SiAsS (space group No. 2) | LDA | hole mass (harmonic mean over directions) 1.227 m_e
Zn₃Mg₃S₅Se (space group No. 1) | r2SCAN | hole mass (harmonic mean over directions) 0.575 m_e | energy of mixing from Zn6S5Se and Mg6S5Se in the R3 structure 9.518 meV/atom
Al3GaS4I4 (space group Cm) | r²SCAN+D3(BJ) | hole mass (harmonic mean over directions) 0.792 m_e | shear modulus (Hill average) 12.66 GPa | Young's modulus (Hill average) 30.88 GPa | energy of mixing from GaSI and AlSI in the Pmn21 structure 0.667 meV/atom | Poisson's ratio (Hill average) 0.219
HgZn₃Cu₂B₂Se₈ (space group No. 5) | BEEF-vdW | hole mass (harmonic mean over directions) 0.242 m_e